## a Si dangling bond (backed by two O and one Si) with added OH near the interface of SiO2 on Si(110), 1.4 Å into the amorphous SiO2 from interface 1
HISS results
remark: one site in one model; shallow levels aren't counted; a lower structure may be missing
q for all EF within the Si band gap: 0.00 e